First-principles data

compound, symmetry, system, method, remark, result, observed
Ca₄Bi₂O, "I4/mmm, No. 139", -, GGA-PBE, doubtful: it includes the strain energy of another functional's geometry, heat of formation -1.58 eV per atom, -
rock-salt SnSb, "Fm3̄m, No. 225", -, GGA-PBEsol, -, density of states within about 0.4 eV of the Fermi energy 0.469 states/eV per atom, -
hexagonal La₂O₃(0001) surface, -, t_film = 18.1 Å, GGA-PBEsol, -, γ_surf 0.77 J/m², -
TaNb₂C₃, "I4/mmm, No. 139", "neutral C_Nb, vs. pure elements, 30 atoms/cell", PET-OMAD-S (machine-learned potential), -, defect formation enthalpy ΔH_f 8.02 eV, -
BaSr2Ti3O9, P-3m1, -, GGA-PBE, -, Hill shear modulus 107.1 GPa; Hill-averaged Young's modulus 264.7 GPa; elastic stiffness coefficient c11 313.7 GPa; elastic stiffness coefficient c12 95.94 GPa; elastic stiffness coefficient c13 91.91 GPa; elastic stiffness coefficient c33 316.0 GPa, -
ZrTi₂N₃, "P3̄m1, No. 164", "neutral V_N (next to 3 Ti and 3 Zr), vs. pure elements, 24 atoms/cell", PBE+rVV10L, doubtful: it includes the strain energy of another functional's geometry, defect formation enthalpy ΔH_f 3.06 eV, -
γ-CuBr, F-43m, -, GGA-PBEsol, -, Hill shear modulus 12.29 GPa; Hill-averaged Young's modulus 34.29 GPa; elastic stiffness coefficient c11 63.25 GPa; elastic stiffness coefficient c12 50.05 GPa; elastic stiffness coefficient c44 18.62 GPa; VRH Poisson's ratio 0.395, "C11 = 43.5 GPa, C12 = 34.9 GPa, C44 = 14.7 GPa"
ordered Na₀.₅Li₀.₅Ta₀.₅Nb₀.₅O₃, "R3, No. 146", -, r²SCAN, -, electron effective mass m* 1.25 mₑ, -
ordered MoS₁.₅Te₀.₅, "P2₁/m, No. 11", -, PBE+D3(BJ), -, heat of formation -0.81 eV per atom, -
D022 NbAl₃(100) surface, -, t_film = 3.8 Å, rVV10+SOC, -, density of states within about 0.2 eV of the Fermi energy 0.985 states/eV per atom, -
BiSbTe₃, "R3̄m, No. 166", "P_Te (next to 3 Sb), 16.7% P substitution", rSCAN, -, theoretical E_gap (HOMO-LUMO) 0.000 eV, -
2H-TaS₂, -, "2D sheet, number of layers: 2", PBE+D3(BJ), -, average nearest-neighbour interatomic distance 2.470 Å; distance between the outermost atomic planes 9.178 Å; average spacing between neighboring layers 6.035 Å, -
Mg₂ZnO₃(100) surface, "C2/m, No. 12", t_film = 19.2 Å, GGA-PBE, -, γ_surf 0.75 J/m², -
HfSnS₄(100) surface, "P2₁, No. 4", t_film = 12.4 Å, HSE06@PBE, -, ionization potential (IP) 7.02 eV, -
ordered Ge₀.₅Si₀.₅O₂(010) surface, "Cmmm, No. 65", t_film = 15.3 Å, PBE+D3(BJ), doubtful: it includes the strain energy of another functional's geometry, γ_surf 1.37 J/m², -
MnHgTe2, R3m, "(11-20) surface, 9.1 Å film", PET-OMat-S (machine-learned potential), not the ground state, γ_surf 0.18 J/m², -
Nb₄C₂PS, "P6̄m2, No. 187", "(0001) biaxial strain, ε_∥ = +2.4%", RPBE, -, density of states within about 0.4 eV of the Fermi energy 0.394 states/eV per atom, -
La3Sc, -, "(0001) film, about 8 Å thick", LDA, -, lattice constant a 7.013 Å; average nearest-neighbour interatomic distance 3.356 Å; distance between the outermost atomic planes 5.567 Å, -
AuAlO2, R-3m, -, GGA-PBEsol, -, lowest zone-center optical phonon frequency (negative if imaginary) 119.9 cm-1, -
TiMoS₄, "P6̄m2, No. 187", "Cl_S (next to 3 Mo), substituted fraction x = 1/16", PBE+D3(BJ), -, density of states within about 0.4 eV of the Fermi energy 0.249 states/eV per atom, -
Ni₂CuAl(110) surface, "Pmm2, No. 25", t_film = 6.2 Å, r²SCAN, doubtful: it includes the strain energy of another functional's geometry, γ_surf 1.63 J/m², -
BaCO₃(112̄0) surface, "R3m, No. 160", t_film = 10.8 Å, r2SCAN+rVV10, -, theoretical E_g 4.54 eV, -
ordered Sr₁.₅Ca₁.₅Hg₂, "Amm2, No. 38", -, LDA, doubtful: it includes the strain energy of another functional's geometry, heat of formation -0.52 eV per atom, -
TaC, -, "thin (112̄0)-oriented layer, ~11 Å thick", r2SCAN+SOC, -, WF 4.13 eV, -